{"compound": "Mn2CoNiAs2", "space_group": "R3m", "method": "DFT-r2SCAN", "maximum local moment m_max [Bohr magnetons]": 3.67, "saturation magnetization [T]": 0.95, "magnitude of the spin polarisation P at the Fermi energy [%]": 84, "lowest energy among non-FM spin configurations, referenced to FM [meV per magnetic atom]": 62}
{"compound": "Na3Os2Sb5", "space_group": "P-1", "method": "DFT-r2SCAN", "heat of formation [eV per atom]": -0.14}
{"compound": "CuGa2VN4", "space_group": "Pc", "method": "DFT-r2SCAN", "theoretical energy gap [eV]": 1.01}
{"compound": "W3IrC2", "space_group": "P-6m2", "method": "DFT-r2SCAN", "magnetic moment per atom [μ_B/atom]": 0.00}
{"compound": "YVCo3", "space_group": "I-4m2", "method": "DFT-r2SCAN", "mean atomic volume [A^3/atom]": 15.3}
{"compound": "BiInNbTe5", "space_group": "P3", "method": "r2SCAN+rVV10", "heat of formation [eV per atom]": -0.38}
{"compound": "Nb3Cr2In", "space_group": "P-1", "method": "DFT-r2SCAN", "mean atomic volume [A^3/atom]": 17.0}
{"compound": "NiFeHfO5", "space_group": "Pna2_1", "method": "r2SCAN+U", "theoretical density [g/cm3]": 7.06, "formation energy ΔE_cp relative to the most competing phases [meV per atom]": 68}